compound	symmetry	system	functional	remark	surface energy γ [J/m²]	observed
Ga2AlPAs2	P3m1	(11-20) surface, 6.0 Å film	PBE+D3(BJ)	doubtful: it includes the strain energy of another functional's geometry	0.96	-
orthorhombic CuBa2O3 (001) surface	Immm, no. 71	12.9 Å thin film	MACE-MPA-0 (machine-learned potential)	-	0.42	-
tetragonal Co2LaB2 (100) surface	I4/mmm, no. 139	3.6 Å thin film	PBEsol	-	2.43	-
antiferrodistortive strontium titanium trioxide (100) surface	-	8.3 Å thin film	PBE	-	0.93	-
B2 ScMg (110) surface	-	12.6 Å thin film	RPBE	doubtful: it includes the strain energy of another functional's geometry	1.01	-
theta-aluminum(III) oxide (100) surface	C2/m, no. 12	5.8 Å thin film	MACE-MPA-0 (machine-learned potential)	-	0.58	Al2O3 (phase not stated): mean surface energy = 0.905 J/m² (face)
L12 Ni3Pd (111) surface	Pm-3m, no. 221	8.4 Å thin film	PBE	-	1.67	-
hexagonal Zn3SSe2 (10-10) surface	P63mc, no. 186	10.3 Å thin film	RPBE	-	0.25	-